W₅Mn₄Ru (102) (space group P4/mmm) was studied in DFT-r2SCAN, where its work function φ equals 4.24 eV.
Within DFT-r2SCAN, the (001) surface of CeCr2Si2C (space group P4/mmm) is found to have a work function φ of 2.41 eV.
Within DFT-r2SCAN, TiV₅ (101) (space group P-1) is found to have a work function φ of 3.70 eV.
Within DFT-r2SCAN, trinickel silicide (30-31) (space group P6₃/mmc) (non-spin-polarized) is found to have a work function φ of 4.86 eV.
Zr₂TiC₂ (010) (space group C2/m) was studied in DFT-r2SCAN, where its work function φ equals 3.58 eV.
Within DFT-r2SCAN, TiFeSi (140) (space group P-62m) is found to have a work function φ of 4.24 eV.
Fe₅Co (010) (space group Cmmm) was studied in DFT-r2SCAN, where its work function φ equals 4.87 eV.
Within DFT-r2SCAN, anti-CdI2-type ditantalum carbide (01-11) is found to have a work function φ of 4.46 eV.
Within DFT-r2SCAN, Ta₂NbOs (110) (space group Fm-3m) is found to have a work function φ of 4.55 eV.
Within r2SCAN+rVV10, BiTeSe₄ (011) (space group P2/m) is found to have a work function φ of 5.09 eV.
The (40-1) surface of Th3Sn2N2 (space group C2/m) was studied in r2SCAN+rVV10, where its work function φ equals 3.78 eV.
Within DFT-r2SCAN, LaCoAs₂ (100) (space group P4/nmm) is found to have a work function φ of 3.56 eV.
Mn₆Fe₇ (10-11) (space group R-3m) was studied in DFT-r2SCAN, where its work function φ equals 4.01 eV.
LaAu (210) (space group Pnma) was studied in DFT-r2SCAN, where its work function φ equals 2.94 eV.
Ni₄Ir (231) (space group I4/m) was studied in DFT-r2SCAN, where its work function φ equals 4.76 eV.
Within DFT-r2SCAN, the (11-22) surface of Zr5TiN6 (space group P63/mcm) is found to have a work function φ of 3.61 eV.
Within DFT-r2SCAN, Pt₅InSi (113) (space group P4/mmm) is found to have a work function φ of 5.02 eV.
The (010) surface of NaTa3N5 (space group Cmcm) was studied in DFT-r2SCAN, where its work function φ equals 2.04 eV.
Within DFT-r2SCAN, YMnAl (103) (space group Imma) is found to have a work function φ of 3.51 eV.
Ti₂PdCu₂ (111) (space group P4/nmm) was studied in DFT-r2SCAN, where its work function φ equals 4.16 eV.
Within DFT-r2SCAN, MgHf₂N₃ (102) (space group Pnma) is found to have a work function φ of 2.15 eV.
The (130) surface of TiGeSi (space group C2/c) was studied in DFT-r2SCAN, where its work function φ equals 4.20 eV.
dinickel germanide (10-12) (space group P6₃/mmc) (non-spin-polarized) was studied in DFT-r2SCAN, where its work function φ equals 4.83 eV.
Within DFT-r2SCAN, VMnGa₅ (110) (space group P4/mbm) is found to have a work function φ of 4.44 eV.
Mn₃RhAs₄ (21-1) (space group P2/m) was studied in DFT-r2SCAN, where its work function φ equals 4.62 eV.
Within DFT-r2SCAN, Pd₄Au₄Cd (211) (space group I4/mmm) is found to have a work function φ of 4.92 eV.
Within DFT-r2SCAN, the (111) surface of Ta4Mn3Os (space group Pmmm) (no spin) is found to have a work function φ of 4.22 eV.
FePt₅ (131) (space group Cmmm) was studied in DFT-r2SCAN, where its work function φ equals 5.44 eV.
Within DFT (LDA), the (0001) surface of Mg3In (space group P63/mmc) is found to have a work function φ of 3.77 eV.
The (113) surface of Sm2CoGa8 (space group P4/mmm) (no spin) was studied in DFT-r2SCAN, where its work function φ equals 3.96 eV.
The (012) surface of Hf2NiAs (space group P21/m) (no spin) was studied in DFT-r2SCAN, where its work function φ equals 3.78 eV.
FeNiSi (101) (space group Pnma) was studied in DFT-r2SCAN, where its work function φ equals 4.55 eV.